{"formula": "B2 NaBr", "experimental value": "NaBr (NaCl type, Fm-3m): refractive index = 1.641 (at 589 nm, 291 K); NaBr (phase not stated): electronic permittivity = 2.59 (4 K)", "xc": "PBEsol", "average high-frequency dielectric constant": 3.241, "long-wavelength index of refraction (isotropic average)": 1.800, "ne − no": 0.000}